Calculated properties

Q: What does DFT (r2SCAN) give for a (001) slab of Ir4CaSi2 in P42/mnm, tetragonal (7.6 Å film)?
A: The surface energy per unit area is 2.27 J/m2.

Task: estimate the hybrid DFT (HSE06) result for v_Rb^{0} (8-fold site) in Rb2AsP2 in Fmmm, orthorhombic (50-atom cell, from the pure elements) (remark: doubtful: it includes the strain energy of another functional's geometry).
Answer: defect formation enthalpy ΔH_f 1.78 eV

Task: estimate the PET-OMat-S (machine-learned potential) result for MgMnAu2 in Fm-3m.
Answer: frequency of the lowest Γ-point optical mode (negative values denote imaginary frequencies) 67.91 cm^-1

Q: What does DFT (PBEsol) give for a neutral Ni vacancy (site 1 of 2) in FePtPdNi in Amm2 (32-atom cell, from the pure elements)?
A: The defect formation enthalpy ΔH_f is 1.60 eV.

Q: What does rev-vdW-DF2 give for Ge substituting for Sn in Ba3SnN in Pm-3m (1 in 8)?
A: The ΔE_sub is 0.50 eV.

Task: estimate the DFT (LDA) result for Y2Li2IBr7 in Cm, monoclinic (remark: doubtful).
Answer: electron band mass 0.99 m_e

Q: What does DFT (r2SCAN) give for In3Pd6Ag3AuNi2 in Cm, monoclinic?
A: The V/N is 16.7 Å³/atom.

Q: What does PBEsol+D3(BJ) give for Zn5Au in P-62m, hexagonal?
A: The E_f is -0.14 eV atom⁻¹.